DFT results

| formula | system | theory | remark | result |
|---|---|---|---|---|
| an adlayer of atomic O on Si-terminated IrSi(011) (axes b < a < c) | 1.57 nm² cell | r2SCAN+rVV10//rev-vdW-DF2 | not checked against measurements; the surface itself rearranges; lies above a mixture of thinner and denser layers in rev-vdW-DF2 | adlayer formation energy per adsorbate at 5.1/nm², with gas-phase O₂ as the reference state -2.56 eV |
| reaction GeClBr(g) → GeCl(g) + Br(g) | - | B2GP-PLYP-D3(BJ)//ωB97X-D3(BJ) | not checked against measurements | bond dissociation energy (BDE) at 0 K 3.47 eV |
| pair of neutral Sb and Hf atoms in vacuum | pair energy minus the sum of the isolated-atom energies, lowest state found | scalar-relativistic LDA | not checked against measurements | interaction potential at an internuclear distance of 0.9 Å 436.0 eV; interaction potential at an internuclear distance of 1 Å 276.6 eV |
| gas-phase electron-impact dissociative ionization SiH₃(NC₄H₈) + e⁻ → H⁺ + SiH₂(NC₄H₈) + 2e⁻ | ligand: pyrrolidino | CCSD(T)//ωB97X-D3(BJ) | not checked against measurements | thermodynamic energy threshold E_thr at 0 K 17.39 eV |